Formula  Space group  Case  Method  Remark  Result  expt.
rhombohedral ordered Zn$_{0.5}$Hg$_{0.5}$Te  #160  +2% (0001) biaxial strain, out-of-plane dimension fixed  PBE  -  lowest optical phonon frequency at Γ (imaginary shown as negative) 29.73 cm⁻¹  -
ErScC4  Pmmm  -  PET-OMat-S (machine-learned potential)  -  lowest optical phonon frequency at Γ (imaginary shown as negative) -186.3 cm⁻¹  -
orthorhombic NbHf$_3$O$_8$  #21  -  SevenNet-l3i5 (machine-learned potential)  -  lowest optical phonon frequency at Γ (imaginary shown as negative) 85.16 cm⁻¹  -
orthorhombic Ta$_3$SbS$_{10}$  #25  -  SevenNet-l3i5 (machine-learned potential)  doubtful: it relaxed to a cell whose proportions differ from the given one's by over 8%  lowest optical phonon frequency at Γ (imaginary shown as negative) -175.1 cm⁻¹  -
double perovskite Ba$_2$ZnMoO$_6$  -  P = 8 GPa  PBE  doubtful  lowest optical phonon frequency at Γ (imaginary shown as negative) 125.4 cm⁻¹  -
orthorhombic CoMo$_3$  #71  -  EAM (force field)  not the ground state  lowest optical phonon frequency at Γ (imaginary shown as negative) 134.5 cm⁻¹  -
PbSiS4  I-4  -  PET-OMat-S (machine-learned potential)  doubtful: it relaxed to a cell whose proportions differ from the given one's by over 8%  lowest optical phonon frequency at Γ (imaginary shown as negative) 71.78 cm⁻¹  -
InGaN2  P3m1  -  rev-vdW-DF2  -  lowest optical phonon frequency at Γ (imaginary shown as negative) 103.4 cm⁻¹  -
rhombohedral Pb$_6$SnS$_7$  #148  -  PET-OMAD-S (machine-learned potential)  -  lowest optical phonon frequency at Γ (imaginary shown as negative) 44.47 cm⁻¹  -
Co2Cu  P4/mmm  -  SevenNet-l3i5 (machine-learned potential)  -  lowest optical phonon frequency at Γ (imaginary shown as negative) -116.4 cm⁻¹  -
wurtzite GaN  P63mc  -  PBE+D3(BJ)  -  lowest optical phonon frequency at Γ (imaginary shown as negative) 136.7 cm⁻¹; mean electronic dielectric constant ε$_∞$ 5.865; direction-averaged n(0) 2.422  electronic permittivity = 5.4 (wurtzite), refractive index = 2.33
tetragonal ordered Hf$_{0.5}$Zr$_{0.5}$Se$_2$  #119  -  PBEsol  -  lowest optical phonon frequency at Γ (imaginary shown as negative) -52.10 cm⁻¹  -
SrCaF4  R-3m  +1.5% biaxial strain in the (0001) plane  PBEsol  -  lowest optical phonon frequency at Γ (imaginary shown as negative) 112.9 cm⁻¹  -
InScN2  P3m1  -  PET-OMat-S (machine-learned potential)  -  lowest optical phonon frequency at Γ (imaginary shown as negative) 77.35 cm⁻¹  -
2H delafossite AgCoO$_2$  -  ε$_{biax}$ = +0.75% in the (0001) plane  PBEsol  -  lowest optical phonon frequency at Γ (imaginary shown as negative) 43.78 cm⁻¹  -
orthorhombic La$_3$Si$_7$  #65  -  PET-MAD-S 1.6 (machine-learned potential)  -  lowest optical phonon frequency at Γ (imaginary shown as negative) -196.4 cm⁻¹  -
Na4AsBr  I4/mmm, No. 139  under biaxial strain of -3% in the (001) plane  LDA  -  lowest optical phonon frequency at Γ (imaginary shown as negative) -31.44 cm⁻¹  -
orthorhombic ordered Zr$_{0.5}$Hf$_{0.5}$N  #59  -  PET-OMat-S (machine-learned potential)  -  lowest optical phonon frequency at Γ (imaginary shown as negative) 128.9 cm⁻¹  -
gallium indium aluminum oxide GaInAl2O6  P-3m1  -  PBEsol  -  lowest optical phonon frequency at Γ (imaginary shown as negative) 97.76 cm⁻¹; mean electronic dielectric constant ε$_∞$ 3.895; direction-averaged n(0) 1.974; refractive index difference n$_e$ − n$_o$ -0.067  -
monoclinic CoPdNi$_2$Si$_2$Ge$_2$  #6  -  PET-OMat-S (machine-learned potential)  -  lowest optical phonon frequency at Γ (imaginary shown as negative) 111.3 cm⁻¹  -
trigonal LuTiTeO$_6$  #149  -  MACE-MPA-0 (machine-learned potential)  -  lowest optical phonon frequency at Γ (imaginary shown as negative) 89.44 cm⁻¹  -
tetragonal NbW$_2$  #139  ε$_{biax}$ = -1.6% in the (001) plane  PET-MAD-S 1.6 (machine-learned potential)  -  lowest optical phonon frequency at Γ (imaginary shown as negative) 142.7 cm⁻¹  -
monoclinic Ru$_2$CoNiSi$_8$  #10  -  PET-OMat-S (machine-learned potential)  -  lowest optical phonon frequency at Γ (imaginary shown as negative) -117.3 cm⁻¹  -
monoclinic In$_2$NbSbO$_8$  #8  -  PBEsol  -  lowest optical phonon frequency at Γ (imaginary shown as negative) 52.71 cm⁻¹; mean electronic dielectric constant ε$_∞$ 4.443; direction-averaged n(0) 2.108  -